Compound & Symmetry & Functional & Result \\
\hline
Ni$_2$MgO$_4$ & I4$_1$/amd, No. 141 & r2SCAN+U & formation energy -1.56 eV per atom \\
InScTe$_2$ & R$\bar{3}$m, No. 166 & Boltzmann equation in r2SCAN & share of the lattice thermal conductivity that is tunnelling between modes at 300 K by the Boltzmann equation in r2SCAN 10.20 %; mean width of the phonons, as a share of their frequency, at 300 K by the Boltzmann equation in r2SCAN 5.43 % \\